* a-InGaZnO4 obtained at a quenching rate of 3 K ps⁻¹, O atom (bonded to 2 In and 2 Zn; 2.83 Å from the defect) at an O vacancy holding two H (charge +2; as one H on metal and a hydroxyl; the missing O was bonded to 2 In and 1 Zn; nearest metals In at 2.1 Å, Zn at 2.1 Å, In at 2.2 Å, Ga at 2.9 Å and Zn at 3.4 Å): r2SCAN meta-GGA (remark: such values missed their lab check; a learned potential made the glass) quadrupole coupling C_Q of ¹⁷O -2.41 MHz, field-gradient asymmetry η 0.74
* gaseous Mo(CO)(PH3), name: carbonyl(phosphine)molybdenum: CCSD(T)//ωB97X-D3(BJ) (remark: not checked against measurements) anion vertical detachment energy (the anion is rearranged) 2.16 eV
* Si36N22C28H54 model of a-SiCN:H at 39 at% H, reaction Si-H + H2 → Si-H + H2 of one molecule with one Si-H bond, lowest found in a search over such bonds: r²SCAN on r²SCAN+rVV10 geometries (remark: barely checked against measurements; the glass is a bond-switching model; probably about 0.2 eV too low, to judge by coupled cluster on molecules) transition-state energy (relative to the free gas and the empty glass) 1.90 eV
* conversion of adsorbed RuCl4 and adsorbed AlCl2 into adsorbed AlCl3 and adsorbed RuCl3 on Al-terminated RuAl(100): harmonic transition-state theory on optB88-vdW//rev-vdW-DF2 (remark: the same calculation in rev-vdW-DF2 missed its lab check on barriers; the saddle is only one stage's, and another may be higher; DFT didn't follow the whole path) log10 of the forward rate constant in s⁻¹ (200 °C, per site at unit coverages) 9.6, log10 of the forward rate constant in s⁻¹ (300 °C, per site at unit coverages) 10.0, log10 of the forward rate constant in s⁻¹ (400 °C, per site at unit coverages) 10.3